Simulation summary

Formula; Space group; Theory; Remark; Result
LiPdGa2; Fm-3m; r2SCAN meta-GGA; doubtful: two programs disagree under PBEsol; room-temperature resistivity 10.7 uOhm cm
K4SnGeSe2Te2; Pm; HISS; -; calculated VBM–CBM gap 1.46 eV